First-principles data

PBEsol ΔSCF on r2SCAN geometries gives the mean line of the regular Hf atoms 3 to 5.5 Å from the metal in the amorphous HfO2 in a stack of TiN(001)/a-HfO2/TiN(001) MIM structure with 5.2 added oxygen atoms per nm² (remark: one small model of the interface; the stack has a lower, rebuilt form; the oxide's binding energies are probably too high) a ΔBE (Hf 4f, Fermi-referenced solid minus vacuum-referenced HfF4 gas) of -8.79 eV.
r2SCAN ΔSCF gives a Hf atom (bonded to 5 O at 1.99 to 2.19 Å and 1 Al at 3.22 Å; 2.4 Å into the amorphous HfO2 from the electrode's outer plane) in a stack of Ti3AlC(001)/a-HfO2/Ti3AlC(001) MIM structure (remark: atoms' shifts narrowly missed their lab check; one small model of the interface; the stack's own moments are left out; a final state screened by an electron from the metal, up to 1 eV under the poorly screened one; the oxide's binding energies are probably too high) a ΔBE (Hf 4f, Fermi-referenced solid minus vacuum-referenced HfF4 gas) of -8.93 eV.
r2SCAN ΔSCF predicts that a Hf atom (bonded to 7 O at 2.00 to 2.30 Å; bonded to the added O; 2.7 Å into the monoclinic HfO2(010) from the electrode's outer plane) at interstitial O (1.5 Å into the monoclinic HfO2(010) from the electrode's outer plane) in a stack of W(110)–monoclinic HfO2(010)–W(110) junction with O added at an areal density of 5.6 nm⁻² (remark: atoms' shifts narrowly missed their lab check; one small model of the interface; a final state screened by an electron from the metal, up to 1 eV under the poorly screened one; the oxide's binding energies are probably too high) has a ΔBE (Hf 4f, Fermi-referenced solid minus vacuum-referenced HfF4 gas) of -9.12 eV.